| Formula | Case | Functional | Remark | Reorganization energy in charge state +1, from the optimized geometry of charge state 0 [eV] | Huang–Rhys factor S for relaxation in charge state +1 from the geometry of charge state 0 | Effective phonon energy at charge +1, +1/0 configuration coordinate [meV] | Reorganization energy in charge state 0, from the optimized geometry of charge state +1 [eV] | Huang–Rhys factor S for relaxation in charge state 0 from the geometry of charge state +1 | Effective phonon energy at charge 0, +1/0 configuration coordinate [meV] |
|---|---|---|---|---|---|---|---|---|---|
| m-hafnium dioxide | pair made of an O vacancy and a Si-for-Hf substitution, on O bonded to 3 Hf at 2.08 Å on average, magnetization 1 μB per cell at charge +1 and 0 μB per cell at charge 0, not the lowest-energy form at charge +1 | HISS | one charge is never the lowest (negative U); such values missed their lab check | 1.61 | 49 | 29 | 1.63 | 42 | 35 |